Calculated properties

With ωB97M-V/SMD//B3LYP-D4, we obtain for the first intermediate in the aqueous cleavage of the Sc-O bond of Sc(OH)2(H2O)-OSi(OH)3 (a cluster model of a silicate of Sc) by H2O2 (keeping its O-O bond) (3 further explicit waters, etchant at 1 mol/L, a path on which the metal first binds the new group; at this point: with the bond whole and a new group other than water on the metal) a WBI(Sc–O_leaving) of 0.57, an IAO charge on the central Sc atom of 1.35 e and a leaving O atom charge (IAO) of -1.00 e.